First-principles data

rev-vdW-DF2 run on cyclo[C(CHCH2)CCHCHCH]* on Al-terminated NiAl(100) finished: shortest bond from adsorbate C to surface Al = 2.02 Å, longest C-C bond length within the adsorbate = 1.55 Å
rev-vdW-DF2 run on CNH adsorbed on Al/Cu-terminated θ-CuAl2 (101) slab finished: shortest bond from adsorbate C to surface Al = 2.02 Å, shortest bond from adsorbate N to surface Al = 1.91 Å, shortest bond from adsorbate N to surface Cu = 2.08 Å, C-N bond length within the adsorbate = 1.47 Å, N-H bond length within the adsorbate = 1.02 Å